substitutional Ru (Ni site) at the (101) twin boundary of NiSi in the MnP structure, solute coverage 0.99 atoms/nm² by RPBE (remark: not checked against measurements; a lower structure may exist; the solute's site lies off the boundary plane) => E_seg (best site, relative to the matching site in bulk NiSi, negative if bound) 0.11 eV